Simulation summary

r2SCAN gives La5InS8 (I-4) (remark: signs depend on the cell's orientation) an electronic term of the EO tensor element r63 of -0.70 pm/V, an electronic term of the EO tensor element r51 of -0.29 pm/V, an electronic term of the EO tensor element r41 of -0.72 pm/V and an electronic term of the EO tensor element r13 of -0.28 pm/V.

r2SCAN predicts that Ca2CuO3ScSe (P4/nmm) (remark: has imaginary modes) has a high-frequency relative permittivity of 5.22, a n of 2.28, a birefringence magnitude of 0.113, a sub-bandgap reflectance of 0.153, an electronic contribution to the polarizability of 16.8 Å³ per formula unit and a maximum polar-mode LO frequency ω_LO of 775 cm^-1.

HSE06+SOC predicts that holes in As2Ca2Cd (Cmc2_1) has a maximum PF/τ at 300 K with a Seebeck coefficient of at least 100 μV/K in magnitude of 4.7 ×10¹⁰ W/(m K² s) and a maximum PF/τ at 600 K with a Seebeck coefficient of at least 100 μV/K in magnitude of 14 ×10¹⁰ W/(m K² s).

r²SCAN+U predicts that Mn4Nb2O9 (P-3c1) has a formation energy relative to the convex hull of 0.0 meV atom⁻¹ and a ρ of 5.20 g/cm³. As measured, Mn4Nb2O9 (P-3c1) has a density of 5.19 g/cm³ (298 K, X-ray density).